Calculated properties

[DFT-HSE06] Pt2Pd in I4/mmm, (110) surface, 3.9 Å film (remark: doubtful: it includes the strain energy of another functional's geometry): γ_surf = 1.95 J/m²
[DFT-r2SCAN] Pd8Zn2As in Immm, (001) surface, 19.7 Å film: electron work function = 4.91 eV
[rVV10] SbTeI in C2/m: computed max. energy gap near E_F = 0.709 eV, computed ε(lowest unoccupied) − ε(highest occupied) = 0.709 eV [expt.: SbTeI (phase not stated): optical gap 1.25 eV (along c, light polarised E parallel to c)]
[HSEsol] BeHgS2 in R3m: computed max. energy gap near E_F = 1.713 eV, computed ε(lowest unoccupied) − ε(highest occupied) = 1.713 eV
[PET-OMat-S (machine-learned potential)] TaNb7N5 in Amm2, neutral Nb vacancy defect (site 2 of 4), 26-atom cell, from the pure elements: energy of formation = 1.55 eV
[DFT-r2SCAN] Ru3Ir in P3m1, Pt substituting for Ir (site 2 of 3), 16.7% Pt: a-axis lattice constant = 2.716 Å, unit-cell edge length c = 25.88 Å, mean dopant–neighbour distance over the 12 closest atoms = 2.741 Å, change in cell volume per atom = 0.364 %
[DFT (LDA)] Cu2ZnSnSe4 in I-42m, O incorporated on the Se sublattice, 1 in 16 (remark: doubtful: it includes the strain energy of another functional's geometry): substitutional energy = -0.97 eV
[r2SCAN+SOC] LaPtGa2Al in Imm2 (remark: doubtful: it includes the strain energy of another functional's geometry): ΔE_f = -0.94 eV atom⁻¹
[PET-OMat-S (machine-learned potential)] zeta-V4C3: cell volume per atom = 9.8 Å3/atom
[rev-vdW-DF2] TiAu2Zn2 in Cmcm: DOS within ~0.2 eV of E_F = 0.421 states/eV per atom
[DFT-PBEsol] Mg3Y3Ir2Au in P-62m: ΔE_f = -0.66 eV atom⁻¹
[r2SCAN+D3(BJ)] α-SnO, sheet, 1 layer: cleavage energy E_cl = 0.47 J/m²
[DFT-PBEsol] WB4 in P63/mmc, neutral W vacancy defect, 40-atom cell, W-rich: energy of formation = 6.11 eV
[DFT-r2SCAN] Ba2CuN2 in I4/mmm: DOS within ~0.4 eV of E_F = 0.584 states/eV per atom
[MS-B86bl] ordered Cs0.25Rb0.75Se3 in P1 (remark: doubtful: it includes the strain energy of another functional's geometry): ΔE_f = -0.53 eV atom⁻¹
[PET-OMat-S (machine-learned potential)] TaW5Mo2 in I4/mmm, neutral antisite Mo on the Ta sublattice, 32-atom cell, from the pure elements: energy of formation = 0.26 eV
[DFT (LDA)] Y2OS2(001) surface in P21/c, 13.4 Å film: ionisation energy = 6.23 eV
[DFT-HSE06] PdAuAg(100) surface in C2, 6.9 Å film: electron work function = 4.88 eV
[DFT-HSE06] Fr3As in P63/mmc, neutral O interstitial defect, 24-atom cell: DOS within ~0.4 eV of E_F = 0.947 states/eV per atom
[DFT-HSE06] Mg3Ir2PdIn3, (10-10) film, about 13 Å thick (on the ordered crystal's own axes), with Hg for the outermost In: computed band gap = 0.00 eV
[DFT-HSE06] In2SbBi(110) surface in I-42d, 9.4 Å film: electron affinity χ = 3.71 eV
[optB88-vdW] Ca2MgIn6, (10-10) film, about 11 Å thick (on the ordered crystal's own axes), with Al for the outermost In: electron work function = 3.54 eV
[DFT-PBEsol] InSbSe2 in R-3m, (10-10) surface, 7.2 Å film: γ_surf = 0.32 J/m²
[HISS] LiMnF4 in P21/c: computed band gap = 5.21 eV